- InAl₂BAs₄ (space group R3m, rhombohedral): r²SCAN+D3(BJ)-ATM (remark: doubtful: it includes the strain energy of another functional's geometry) formation enthalpy -0.20 eV atom⁻¹
- Ti₂Sn₂SSe₇ (space group P1, triclinic), neutral vacancy on the Se sublattice (V_Se) (site 2 of 5), supercell of 36 atoms: HSE06+D3(BJ) density of states within about 0.4 eV of the Fermi energy 0.136 states/eV per atom
- D019 Mg3Y (space group P63/mmc): PBEsol+SOC density of states within about 0.4 eV of the Fermi energy 0.781 states/eV per atom
- CsAu₂F₇ (space group C2/c, monoclinic): r2SCAN V/N 18.9 A^3/atom